Calculated properties

- hexagonal gallium nitride, Ca_Ga-Li_Ga associate, charge -2, spin 1/2, about Cs symmetry, nucleus: Li with 4 N at 1.99 to 2.07 Å, part of the defect, 2.07 Å from the atom with the most spin: HSE06 principal ⁷Li hyperfine value (smallest in size) 2.02 MHz, principal ⁷Li hyperfine value (middle in size) -5.94 MHz, principal ⁷Li hyperfine value (largest in size) -6.10 MHz